formula  symmetry  case  method  result
Ba2Sn4Te5Se  P-3m1  carriers: both  PBEsol, with HSE06's band energies  magnitude of the Seebeck coefficient at a hole concentration of 10¹⁸ cm⁻³ in that model 320 uV/K; hole density-of-states effective mass (HSE06 bands) 0.26 m_0; μ_amb 205 cm²/(V s)
PtGeTe  P2_13  carriers: holes  PBEsol, with HSE06's band energies  magnitude of the Seebeck coefficient at a hole concentration of 10¹⁸ cm⁻³ in that model 450 uV/K; hole density-of-states effective mass (HSE06 bands) 1.05 m_0
Cs2NaPt3RhTe6  R-3m  carriers: holes  PBEsol, with HSE06's band energies  magnitude of the Seebeck coefficient at a hole concentration of 10¹⁸ cm⁻³ in that model 500 uV/K; hole density-of-states effective mass (HSE06 bands) 1.76 m_0
r-BN  -  carriers: holes  PBEsol, with HSE06's band energies  magnitude of the Seebeck coefficient at a hole concentration of 10¹⁸ cm⁻³ in that model 660 uV/K; hole density-of-states effective mass (HSE06 bands) 5.93 m_0